an Os2 Si2 Y1(100) slab (space group I4/mmm, no. 139) (4.1-Å-thick slab) was studied in DFT-LDA, where its density of states within about 0.2 eV of the Fermi level equals 1.002 states/eV per atom.
Within r²SCAN+D3(BJ), Be2 F5 Rb1 (space group C2, no. 5) is found to have a formation energy of -3.4 eV/atom.